Simulation summary

Task: estimate the HISS result for the complex formed by a H interstitial and O substituting for N in β-silicon nitride (3-fold Si-coordinated N site, mean distance 1.73 Å, total magnetic moment 0 μB for q = +2 and 1 μB for q = +1) (remark: one charge is never the lowest (negative U); the pair isn't bound at some charges; such values missed their lab check).
Answer: vertical photoionization energy (electron release from charge +1) 4.24 eV and vertical emission energy if radiative (hole capture at charge +1) 2.38 eV

Q: What does DD-r2SCAN give for Rh substituting for Hf in ordered Hf0.5Zr0.5O2 (Pc) (spin magnetic moments of 1 and 0 μB in charge states -4 and -5, respectively, metastable in charge state -5) (remark: it has rearranged away from the named sites; one charge is never the lowest (negative U); such values missed their lab check)?
A: The vertical photoionization energy (electron release from charge -5) is 1.89 eV.

Q: What does r2SCAN give for Zn substituting for Ga in beta-gallium(III) oxide (Ga sublattice position coordinated by 4 O atoms, mean separation 1.84 Å, total spin magnetization 1 μB (charge state 0), 0 μB (charge state -1), metastable state of the -1 defect) (remark: the host also self-traps holes; such energies were too low in their lab check)?
A: The vertical photoionization energy (hole release from charge 0) is 0.94 eV.

Task: estimate the r2SCAN result for S substituting for N in AlN (aluminum nitride) (spin magnetic moments of 0 and 1 μB in charge states +1 and 0, respectively) (remark: such energies were too low in their lab check).
Answer: vertical photoionization energy (electron release from charge 0) 1.65 eV and vertical emission energy if radiative (hole capture at charge 0) 3.26 eV